DFT results

| formula | functional | N(E) within ~0.2 eV of E_F [states/eV per atom] |
|---|---|---|
| marcasite-type ruthenium dinitride | r2SCAN-L | 0.396 |